Computed values

We ran RPBE//rev-vdW-DF2 on CH2CHCCH2 adsorbed on Rh(211) (remark: the same calculation in rev-vdW-DF2 missed its lab check) and found that its formation energy (reference species: CH4(g), H2(g)) is 4.67 eV. When F_O in amorphous In-Ga-Zn-O (In:Ga:Zn = 1:1:2) (O site with d(O–Zn) = 1.97 Å and d(O–In) = 2.12, 2.17, 2.30 Å in the defect-free cell, ε_F at CBM, μ = ½E(F2) and ½E(O2)) is calculated with DD-PBE0 (remark: a learned potential made the glass; not checked against measurements; one site in one model; includes a lasting rearrangement of the glass), the formation energy in charge state -1 is -0.62 eV. When nitrogen substituting for oxygen in amorphous InGaZnO4 generated with a cooling rate of 270 K/ps (O site with d(O–Ga) = 1.88 Å, d(O–In) = 2.08, 2.36 Å and d(O–Zn) = 2.28 Å in the defect-free cell, ε_F at CBM, μ = ½E(N2) and ½E(O2)) is calculated with HSE06 hybrid DFT (remark: a learned potential made the glass; not checked against measurements, and a related check on crystals missed; a single hole may be bound too weakly; one site in one model), the formation energy in charge state 0 is 4.69 eV. When N_O in amorphous In-Zn oxide (In:Zn = 1:5) (where the host O had bonds of 1.94 Å to Zn and 2.09 and 2.25 Å to In, Fermi level at the bottom of the conduction band, with respect to 1/2 N2 and 1/2 O2) is calculated with r2SCAN meta-GGA (remark: a learned potential made the glass; not checked against measurements, and a related check on crystals missed; a single hole may be bound too weakly; one site in one model; may include the glass's own relaxation), the formation energy in charge state 0 is 4.43 eV. When CCC adsorbed on Ru/Si-terminated CsCl-type RuSi(110) is calculated with rev-vdW-DF2 (remark: this method missed its lab check), the formation energy (reference species: CH4(g), H2(g)) is 6.23 eV. When Cl_O in amorphous In-Zn oxide (In:Zn = 1:3) (mean over sites, E_F = E_c, versus ½Cl2 and ½O2) is calculated with HISS (remark: a learned potential made the glass; not checked against measurements; some sites trap no further electrons), the formation energy in charge state +1 is 1.78 eV. When Cl interstitial in an amorphous In-Zn mixed oxide (In:Zn = 5:1 by moles of metal) (where at net charge -1 it sits as a chloride ion forming 2.57 Å, 2.68 Å and 2.95 Å Cl–In bonds, electron chemical potential at the CBM, referred to (1/2)Cl2) is calculated with HSE06 (relaxed in HSE06) (remark: a learned potential made the glass; not checked against measurements; one site in one model), the formation energy in charge state -1 is 0.13 eV. When surface-bound SiHF2 on silicon-terminated tetragonal WSi2(112) is calculated with r2SCAN+rVV10//rev-vdW-DF2 (remark: the same calculation in rev-vdW-DF2 missed its lab check), the formation energy relative to HF(g), SiH4(g) and H2(g) is -3.47 eV. We ran optB88-vdW//rev-vdW-DF2 on atomic H on H-precovered Mo(321) (10.8 H/nm²) (surface cell area 1.11 nm²) (remark: the same calculation in rev-vdW-DF2 missed its lab check on clean surfaces) and found that its formation energy w.r.t. H2 gas is -0.33 eV and its ΔE_ads relative to the clean surface (positive = weaker adsorption) is 0.43 eV. When SiIN(CH3)2* on the Si-terminated hexagonal MoSi2(10-11) surface is calculated with RPBE//rev-vdW-DF2 (remark: the same calculation in rev-vdW-DF2 missed its lab check), the formation energy against CH4(g), NH3(g), SiH4(g), HI(g) and H2(g) is 0.96 eV. When CNC adsorbed on Co(0001) is calculated with RPBE//rev-vdW-DF2 (remark: the same calculation in rev-vdW-DF2 missed its lab check), the formation energy relative to CH4(g), NH3(g) and H2(g) is 5.52 eV. When the CH3C/Ir(111) adsorption system is calculated with r2SCAN+rVV10//rev-vdW-DF2 (remark: the same calculation in rev-vdW-DF2 missed its lab check), the formation energy (reference species: CH4(g), H2(g)) is 0.71 eV.